According to rev-vdW-DF2//r²SCAN+rVV10, the reaction SiH2(NEt2)2 → C8H21N2Si* + H* (by C-H scission; SiH2(NEt2)2 = bis(diethylamino)silane) on clean Ru(0001) (1.57 nm² cell) (remark: not checked against measurements; other bonds change too) has an E(adsorbed products) − E(separated reactants) of -3.64 eV.
According to RPBE//rev-vdW-DF2, the dissociation of adsorbed SiF(CH$_3$)$_3$ into adsorbed Si(CH$_3$)$_3$ and F on Mo(110) (remark: not checked against measurements) has an energy of reaction with all species adsorbed separately of 0.05 eV.